Compound & Space group & Theory & Result \\
\hline
Ni3MnO6 & Cmmm & r²SCAN+U & ΔE_f -1.1 eV atom⁻¹ \\
Y2ZrO5 & Cmc21 & HSE06 & lattice contribution to the a-axis thermal conductivity at 300 K (HSE06 + BTE) 10.62 W m⁻¹ K⁻¹; lattice thermal conductivity along the b axis at 300 K from the Boltzmann transport equation with HSE06 7.71 W m⁻¹ K⁻¹; component of the lattice thermal conductivity tensor along c at 300 K (DFT-HSE06, BTE) 10.52 W m⁻¹ K⁻¹; phonon mean free path at 50% cumulative lattice thermal conductivity at 300 K (BTE, HSE06) 56.9 nm; κ_L,avg (300 K, isotopically pure, BTE, HSE06) 9.64 W m⁻¹ K⁻¹; HSE06-BTE ratio of four-phonon to total scattering for heat-conducting modes at T = 300 K 8.6 % \\
AgGa2AsSe2 & I-4m2 & Boltzmann equation in r²SCAN+rVV10 & ratio of maximum to minimum directional lattice thermal conductivity at 300 K from the Boltzmann transport equation with the r2SCAN functional 2.91; 300 K lattice thermal conductivity (LTC) in the lowest-κ direction from r2SCAN Boltzmann transport calculations 0.77 W m⁻¹ K⁻¹; mean phonon Γ/ω (r2SCAN+vdW, 300 K) 3.9 %; orientation-averaged phonon thermal conductivity at 300 K from r²SCAN Boltzmann transport calculations 1.75 W m⁻¹ K⁻¹ \\
V2SiC & P63/mmc & r2SCAN & average volume per atom 11 Å^3/atom \\